Computed values

Task: estimate the HSE result for Cs$_{4}$Pb$_{2}$Cl$_{4}$IBr$_{3}$ [Amm2].
Answer: mixing enthalpy with respect to I4/mmm Cs$_{2}$PbCl$_{2}$Br$_{2}$ and I4/mmm Cs$_{2}$PbCl$_{2}$I$_{2}$ 1.638 meV per atom